DFT results

| crystal | space group | case | method | remark | result |
|---|---|---|---|---|---|
| MnBa2TeO6 | Fm-3m, cubic | - | r²SCAN+U and HSE06 | - | highest polar longitudinal frequency 681 cm-1 |
| BaAl2Se2S2 | Cccm | - | r²SCAN and r²SCAN+rVV10 | - | highest polar longitudinal frequency 483 cm-1 |
| strontium metagermanate | C2/c, monoclinic | 300 K | r²SCAN | - | cubic forces at classical thermal displacements percent of harmonic 16; four phonon percent of heat carrying phonons scattering 12; tunnelling percent of conductivity 21 |
| FeSe2F2 | Cmmm, orthorhombic | - | r²SCAN+rVV10 | has imaginary modes | most imaginary phonon frequency -79 cm-1 |